DFT results

## CH2CH2OH adsorbed on Ni(111)
rev-vdW-DF2 results
remark: this method missed its lab check
formation energy taking CH₄(g), H₂O(g) and H₂(g) as reference states: 1.68 eV